Simulation summary

bare Rh(111), surface Rh atom (bonded to H and 9 Rh, and to B of the adsorbate; 0.1 Å above the adsorbate-free surface's top heavy atom; one of 2 alike) beside reacted B2H6 (split into B2H5 (on Rh) and H (on Rh)), coverage 1.01 per nm²
functional: PBEsol ΔSCF on r²SCAN+rVV10 geometries
remark: its lab check passed, but had no case like this; other products may be lower
Rh 3d5/2 core-electron binding energy (CEBE) from EF on a scale anchored to one measured line: 307.26 eV
Rh 3d5/2 CLS relative to the substrate component: 0.04 eV